Calculated properties

Calculations on dissociative electron attachment to gas-phase Co(SiCl₃)(CO) forming SiCl₃⁻ and Co(CO) with PBE0-D3(BJ)//ωB97X-D3(BJ) (remark: not checked against measurements) yield a 0 K thermochemical threshold energy of 0.21 eV.